Calculations on rutile-type vanadium difluoride ((001) plane strained biaxially by +0.5%) with WC+U yield a net magnetic moment of 1.0 μB per atom.

Calculations on LiVW₂O₉ (P3̄m1, trigonal) with PBE+U yield a net magnetic moment of 0.0 μB per atom.

With r²SCAN, we obtain for Sr₂CrSnO₆ (Fm3̄m, cubic) a net magnetic moment of 0.2 μB per atom.

In experiments on BiFeO3 (perovskite), the saturation moment per atom is 0.01 μB (in a saturating field, 5 K, weak ferromagnetism of canted antiferromagnet, epitaxial film, SQUID magnetometry). With PBE, we obtain for rhombohedral BiFeO3 (R3c) (-1.5% biaxial strain in the (0001) plane) a net magnetic moment of 0.0 μB per atom.

With LDA, we obtain for Co₂PdNi₃ (P3m1, trigonal) ((0001) plane strained biaxially by -1.5%) a net magnetic moment of 0.9 μB per atom.

With PBE+U, we obtain for CrVO₃ (R32, rhombohedral) ((0001) plane strained biaxially by -2%) a net magnetic moment of 0.0 μB per atom.

Calculations on Mn2RhGa (P4/mmm) with LDA yield a net magnetic moment of 1.8 μB per atom.

With PBEsol, we obtain for Ba2HfRuO6 (P4/mmm) (+1.6% biaxial strain in the (001) plane, other dimensions held) (remark: not the ground state) a net magnetic moment of 0.2 μB per atom.